Simulation summary

Q: What does r2SCAN+rVV10 give for the reaction SiHCl* → SiCl* + H* (decomposition of an adsorbed fragment; the group's H moves to a surface Ge atom that is bonded to its site) bridging neighbouring atoms of two dimers in one row (Ge and Ge) on otherwise clean Si(001)-(2×1) with a Ge top layer (cell cross-section 2.36 nm² parallel to the surface) (remark: not checked against measurements; the reference surface relaxed to a lower form)?
A: The energy of reaction is 0.16 eV and the ΔE_rxn, product at the best site found is -0.24 eV.